single Pt atom on suspended graphene with one C vacancy and N substituted at all 3 rim sites, where it lands / r2SCAN+rVV10 (remark: the spin state depends on the k-mesh) / Hirshfeld-partitioned spin magnetization on Pt 2.11 μ_B / total magnetization 3 μ_B